ωB97M-V//ωB97X-D3(BJ) run on process InHFCl(g) + e⁻ → InHF(g) + Cl⁺(g) + 2e⁻ (remark: not checked against measurements) finished: thermochemical threshold energy at 0 K = 16.92 eV
transition-state theory on rev-vdW-DF2 run on a single N adatom on bare tetragonal W2N(001), of the β-Mo2N type (remark: the same calculation in r2SCAN+rVV10 missed its lab check on barriers; the adatom is metastable, as it's lower once it enters or rearranges the surface; the surface is metastable, as it has a lower form) finished: rate per path of hopping in the easiest direction (25 °C) = 2.4 s⁻¹, rate per path of hopping in the easiest direction (100 °C) = 850 s⁻¹, rate per path of hopping in the easiest direction (250 °C) = 700000 s⁻¹, rate per path of hopping in the easiest direction (400 °C) = 2.8e+07 s⁻¹
r²SCAN+rVV10//PBE0-D3(BJ) run on gas-phase reaction CH3C(NH)NH2 → NH2CNH + CH3 (remark: not checked against measurements) finished: reaction enthalpy at 298 K = 347.3 kJ/mol
TASK on r²SCAN geometries run on boron-doped Si₃Ge (P-4m2) containing 3.8×10²⁰ cm⁻³ of substitutional B_Ge (3.12% of that sublattice), non-SOC calculation, ordered alloy host at its undoped r2SCAN lattice constants, periodic neutral impurity array (remark: not checked against measurements) finished: band velocity relative to the undoped band's (corrected for the array's band folding, at the Fermi surface) = 0.99, spectral weight kept by the unfolded band (at the Fermi surface) = 99 %, share of the band on B (at the Fermi surface) = 1.1 %, share of the band on the replaced atom before doping (at the Fermi surface) = 1.1 %